First-principles data

| formula | symmetry | system | theory | remark | specific surface energy [J m⁻²] |
|---|---|---|---|---|---|
| Ti-Zn-Al compound Ti2ZnAl | P4/mmm, tetragonal | (102) facet | PBEsol | - | 1.94 |
| SrW6O12 (strontium tungsten oxide) | R-3, rhombohedral | (3-1-21) facet | r2SCAN | may be polar | 0.99 |
| CuH2S4 (20-1) | C2/m, monoclinic | - | r2SCAN+rVV10 | - | 0.19 |
| N3H12KSn4F12 (01-1) | P1, triclinic | - | r2SCAN | - | 0.16 |
| Ta3NbSi2 (tantalum niobium silicide) | Fmm2, orthorhombic | (111) facet | r2SCAN | - | 2.68 |
| half-Heusler SnAuMn (310) | - | - | r2SCAN | - | 1.10 |
| Al4MgSiAs6 (105) | I-42d, tetragonal | - | r2SCAN | may be polar | 0.89 |
| B6AsP5 | C222 | (101) surface | r2SCAN | - | 1.99 |
| GeSeS (100) | P2_1/c, monoclinic | - | r2SCAN+D4 | - | 0.11 |
| Li-Fe-Ir compound LiFeIr2 | Fm-3m, cubic | (311) facet | r2SCAN | - | 2.40 |
| Cu2IrO5 (copper iridium oxide) | C2/c, monoclinic | (31-4) facet | r2SCAN | - | 0.91 |
| TaWTcC2N | P3m1 | (01-11) surface | r2SCAN | - | 3.04 |